Calculated properties

crystal & case & functional & result \\
\hline
gaseous AsCl2(NCO) & name: dichloro(isocyanato)arsine & ωB97X-D3(BJ) & E$_{ZPE}$ 0.448 eV; ω$_{min}$ (harmonic) 23 1/cm; highest normal-mode frequency (harmonic) 2328 1/cm \\
gaseous YCl2(OEt)⁻ & doublet, anion of: dichloro(ethoxo)yttrium & ωB97X-D3(BJ) & E$_{ZPE}$ 1.942 eV \\